1. substitutional Au on the W site in amorphous W36Si14N50, sample mean, one value per site: RPBE on r²SCAN geometries (remark: not checked against measurements; a learned potential made the glass; some hops differ from the host atom's; only 1 site gave a value; sites were chosen for an easy hop of the host's atom) ΔEa vs W self-diffusion, vacancy hop (barrier difference − binding) -0.67 eV